Computed values

Q: What does DFT-r2SCAN give for alpha-LiSiON?
A: The bulk modulus is 112 GPa.

Task: estimate the DFT-r2SCAN result for orthorhombic NiRuCuZn₃ intermetallic (Amm2).
Answer: bulk modulus 168 GPa

Task: estimate the DFT-PBEsol result for LiScRhBi (F-43m).
Answer: bulk modulus 104 GPa

Task: estimate the DFT-r2SCAN result for β-V2N (P-31m).
Answer: bulk modulus 287 GPa